Formula, Symmetry, Case, Theory, Result, measured
GdNi5, P6/mmm, +1.5% uniaxial strain along [11-20], LDA+U, DOS within ~0.2 eV of EF 1.140 states/eV per atom; electron spin polarization in an energy window around EF 16.13 %; maximum spin magnetic moment on a single atom 6.937 μB, -
Au (gold), -, -, PBEsol, DOS within ~0.2 eV of EF 0.285 states/eV per atom; average electron speed at the Fermi level 13.35 10⁵ m/s; G_Hill 25.54 GPa; E_Hill 73.07 GPa; C11 193.8 GPa; C12 165.6 GPa, "shear modulus 27.6 GPa (fcc, 293 K), Young's modulus 80 GPa, C11 186 GPa (fcc), C12 162.98 GPa (single crystal, 296.5 K)"